Ba2SrTi3O9 in #6, biaxial ε∥ = +1.6%, (001) plane by DFT-PBE → longest distance from Sr to its first shell of neighbours 3.074 Å, strain normal to the (001) plane -2.308 %
SrRuO3 in #74 by DFT-PBEsol → longest distance from Sr to its first shell of neighbours 2.552 Å